Calculated properties

| Compound | Symmetry | Theory | min. optical phonon freq. at Γ (imag. as negative) [cm⁻¹] |
|---|---|---|---|
| HfZrZn2 | P4/mmm | HSE06 | 114.3 |